First-principles data

We ran PBEsol on TiHfAsP (P-6m2) and found that its softest optical mode frequency at q = 0 (negative if unstable) is 96.57 cm^-1, its phonon-limited basal-plane resistivity at 300 K is 29.24 uOhm cm, its phonon contribution to the c-axis resistivity at 300 K is 47.18 uOhm cm, its λ_e-ph is 0.170 and its mean free path of electrons at 300 K is 10.05 nm.
We ran PBEsol on WTa4 (R-3m) (under uniaxial strain of -4.5% in the [11-20] direction, other dimensions fixed) and found that its softest optical mode frequency at q = 0 (negative if unstable) is 137.7 cm^-1.
We ran PET-OMAD-S+D3(BJ) (machine-learned potential) on W4S3Se5 (P3m1) (+2.4% biaxial strain in the (0001) plane, other dimensions held) and found that its softest optical mode frequency at q = 0 (negative if unstable) is 19.04 cm^-1.
We ran r2SCAN on ZnInCd3 (Cm) (on the lattice of ZnInGa3) and found that its softest optical mode frequency at q = 0 (negative if unstable) is 40.65 cm^-1.
We ran r2SCAN on InKSe2 (P-3m1) (keeping the KScSe2 lattice) and found that its softest optical mode frequency at q = 0 (negative if unstable) is 93.37 cm^-1, its mean clamped-ion dielectric constant is 5.945 and its static refractive index n(0) averaged over directions is 2.438.
When K2NiF4-type Rb2ZnF4 (I4/mmm) is calculated with r2SCAN, the softest optical mode frequency at q = 0 (negative if unstable) is 78.80 cm^-1.
We ran MACE-MPA-0 (machine-learned potential) on Ru2CaC2 (Fddd) and found that its softest optical mode frequency at q = 0 (negative if unstable) is 82.56 cm^-1.
We ran PBEsol on Ti3C2N (P-3m1) (keeping the Zr3C2N lattice) and found that its softest optical mode frequency at q = 0 (negative if unstable) is 38.55 cm^-1.
We ran r2SCAN on AgSO4 (P-1) (-3% biaxial strain in the (010) plane) and found that its softest optical mode frequency at q = 0 (negative if unstable) is 68.48 cm^-1.
We ran optB88-vdW on GeS2 (P3_121) and found that its softest optical mode frequency at q = 0 (negative if unstable) is 56.31 cm^-1.
We ran PBEsol on ZnGeN2 (R-3m) and found that its softest optical mode frequency at q = 0 (negative if unstable) is 92.11 cm^-1.
When Sn2GeSiO8 (C2/m) is calculated with PBEsol, the softest optical mode frequency at q = 0 (negative if unstable) is 121.0 cm^-1, the mean clamped-ion dielectric constant is 4.408 and the static refractive index n(0) averaged over directions is 2.099.
We ran SevenNet-0 (machine-learned potential) on TaNbBi2O10 (Amm2) and found that its softest optical mode frequency at q = 0 (negative if unstable) is 18.87 cm^-1.
When PdRuAl2 (Fm-3m) is calculated with PBEsol, the softest optical mode frequency at q = 0 (negative if unstable) is 189.7 cm^-1.
When hexagonal diamond Si (P63/mmc) (+4.5% shear strain between [1-100] and [0001]) is calculated with r2SCAN, the softest optical mode frequency at q = 0 (negative if unstable) is 108.6 cm^-1.
We ran SevenNet-0 (machine-learned potential) on Ge7C (Cm) (remark: doubtful: it relaxed to a cell whose proportions differ from the given one's by over 8%) and found that its softest optical mode frequency at q = 0 (negative if unstable) is 54.51 cm^-1.